First-principles data

| Formula | Space group | Functional | Result |
|---|---|---|---|
| C₁₂H₁₆Cl₄N₂Pd | C2/m | r2SCAN+rVV10 | avg. Bader vol. (N) 13.4 Å^3; avg. Bader vol. (H) 5.9 Å^3; avg. Bader vol. (Pd) 18.5 Å^3; avg. Bader vol. (C) 9.8 Å^3; avg. Bader vol. (Cl) 31.0 Å^3 |
| La₂CuZrO₆ | P2₁/m | r2SCAN+U | avg. Bader vol. (La) 17.9 Å^3; avg. Bader vol. (Cu) 9.1 Å^3; avg. Bader vol. (Zr) 9.9 Å^3; avg. Bader vol. (O) 13.0 Å^3 |
| LaAg₄Zn | F-43m | DFT-r2SCAN | avg. Bader vol. (La) 22.2 Å^3; avg. Bader vol. (Ag) 19.9 Å^3; avg. Bader vol. (Zn) 20.8 Å^3 |
| CuCoRhF₆ | Pc | r2SCAN+U | avg. Bader vol. (Cu) 10.0 Å^3; avg. Bader vol. (Co) 9.4 Å^3; avg. Bader vol. (Rh) 13.7 Å^3; avg. Bader vol. (F) 12.5 Å^3 |
| Mg₅In₁₂Sn₂ | C2/m | DFT-r2SCAN | avg. Bader vol. (Mg) 9.1 Å^3; avg. Bader vol. (In) 30.8 Å^3; avg. Bader vol. (Sn) 31.9 Å^3 |
| Ag₅Al₂ | Immm | DFT-r2SCAN | avg. Bader vol. (Ag) 18.3 Å^3; avg. Bader vol. (Al) 12.7 Å^3 |
| Hf2FeCoIr2In2 | P-4m2 | DFT-r2SCAN | avg. Bader vol. (Hf) 12.9 Å^3; avg. Bader vol. (Fe) 14.0 Å^3; avg. Bader vol. (Co) 14.1 Å^3; avg. Bader vol. (Ir) 22.9 Å^3; avg. Bader vol. (In) 15.8 Å^3 |
| Fr₂VBr₆ | I4/mmm | r2SCAN+U+rVV10 | avg. Bader vol. (Fr) 39.8 Å^3; avg. Bader vol. (V) 9.4 Å^3; avg. Bader vol. (Br) 36.1 Å^3 |
| C13H10N4O4 | P-1 | r2SCAN+rVV10 | avg. Bader vol. (C) 9.9 Å^3; avg. Bader vol. (H) 5.3 Å^3; avg. Bader vol. (O) 16.7 Å^3; avg. Bader vol. (N) 10.6 Å^3 |
| Rh₅Si₃ | Pbam | DFT-r2SCAN | avg. Bader vol. (Rh) 15.5 Å^3; avg. Bader vol. (Si) 9.4 Å^3 |
| HfAuGa | F-43m | DFT-r2SCAN | avg. Bader vol. (Hf) 14.9 Å^3; avg. Bader vol. (Au) 27.3 Å^3; avg. Bader vol. (Ga) 18.1 Å^3 |
| C13H10AgF3N4O3S | P-1 | r2SCAN+rVV10 | avg. Bader vol. (Ag) 21.0 Å^3; avg. Bader vol. (C) 9.4 Å^3; avg. Bader vol. (O) 17.8 Å^3; avg. Bader vol. (N) 13.8 Å^3; avg. Bader vol. (H) 6.2 Å^3; avg. Bader vol. (S) 4.8 Å^3 |
| Pd₂CuAl₃ | P4/mmm | DFT-r2SCAN | avg. Bader vol. (Pd) 21.9 Å^3; avg. Bader vol. (Cu) 17.5 Å^3; avg. Bader vol. (Al) 7.1 Å^3 |
| CaMg₂Ti₂O₇ | Cmc2₁ | DFT-r2SCAN | avg. Bader vol. (Ca) 10.9 Å^3; avg. Bader vol. (Mg) 4.9 Å^3; avg. Bader vol. (Ti) 6.7 Å^3; avg. Bader vol. (O) 13.3 Å^3 |
| Hf₄InC₂Bi | P-6m2 | DFT-r2SCAN | avg. Bader vol. (Hf) 14.1 Å^3; avg. Bader vol. (In) 28.3 Å^3; avg. Bader vol. (C) 14.6 Å^3; avg. Bader vol. (Bi) 28.7 Å^3 |
| HfRuAl₃ | Pm-3m | DFT-r2SCAN | avg. Bader vol. (Hf) 15.5 Å^3; avg. Bader vol. (Ru) 32.2 Å^3; avg. Bader vol. (Al) 10.9 Å^3 |
| Mn₃Ni₁₂Ag | P4/mmm | DFT-r2SCAN | avg. Bader vol. (Mn) 10.1 Å^3; avg. Bader vol. (Ni) 11.5 Å^3; avg. Bader vol. (Ag) 14.3 Å^3 |
| Sr₄CaTa₃O₁₂ | Im-3m | DFT-r2SCAN | avg. Bader vol. (Sr) 17.2 Å^3; avg. Bader vol. (Ca) 9.8 Å^3; avg. Bader vol. (Ta) 9.2 Å^3; avg. Bader vol. (O) 14.0 Å^3 |
| Au₂InGaTe₄ | I-4 | r2SCAN+rVV10 | avg. Bader vol. (Au) 29.3 Å^3; avg. Bader vol. (In) 24.8 Å^3; avg. Bader vol. (Ga) 18.7 Å^3; avg. Bader vol. (Te) 36.8 Å^3 |
| Fe₅(PO₄)₄ | P-1 | r2SCAN+U | avg. Bader vol. (Fe) 9.6 Å^3; avg. Bader vol. (P) 2.8 Å^3; avg. Bader vol. (O) 15.1 Å^3 |
| Na₂TcF₆ | P-3m1 | DFT-r2SCAN | avg. Bader vol. (Na) 9.4 Å^3; avg. Bader vol. (Tc) 10.3 Å^3; avg. Bader vol. (F) 14.4 Å^3 |
| BaRhZnGa | R3m | DFT-r2SCAN | avg. Bader vol. (Ba) 30.5 Å^3; avg. Bader vol. (Rh) 25.4 Å^3; avg. Bader vol. (Zn) 19.7 Å^3; avg. Bader vol. (Ga) 20.0 Å^3 |
| La₄Pd | I4/m | DFT-r2SCAN | avg. Bader vol. (La) 33.4 Å^3; avg. Bader vol. (Pd) 31.7 Å^3 |
| Fe₂Pd₃Cu₃ | Immm | DFT-r2SCAN | avg. Bader vol. (Fe) 11.2 Å^3; avg. Bader vol. (Pd) 15.9 Å^3; avg. Bader vol. (Cu) 11.4 Å^3 |